We ran r2SCAN meta-GGA on the triclinic Hf11N12(001) surface (space group P-1, triclinic) and found that its E_surf is 1.47 J/m2.

When the monoclinic Cs12GaHg12Sb11Se36(11-1) surface (space group Cm, monoclinic) is calculated with r2SCAN meta-GGA, the E_surf is 0.12 J/m2.